{"compound": "CsH2PO3Te", "space_group": "Cm", "method": "DFT (PBEsol)", "shear modulus (VRH average) [GPa]": 11.28, "Hill Young's modulus EH [GPa]": 28.17, "Poisson's ratio (Hill)": 0.248, "polycrystalline longitudinal sound velocity [km s⁻¹]": 2.998, "transverse acoustic velocity vT in polycrystalline form [km s⁻¹]": 1.735}